Simulation summary

In<sub>2</sub>CuNi<sub>2</sub> in P-3m1, (10-10) slab, film 14.3 angstroms in thickness by r2SCAN meta-GGA → vacuum work function 4.4 eV
Ti<sub>3</sub>CN<sub>2</sub> in P4/nmm, (100) slab, film 9.0 angstroms in thickness by MS1 → vacuum work function 3.2 eV
NiAsS in Pca21, (100) surface, 11.2 Å film by HSE06 hybrid DFT → vacuum work function 5.3 eV
AlCu<sub>3</sub>Ag<sub>2</sub> in P2/m, (001) slab, film 13.1 angstroms in thickness by DFT-LDA → vacuum work function 5.1 eV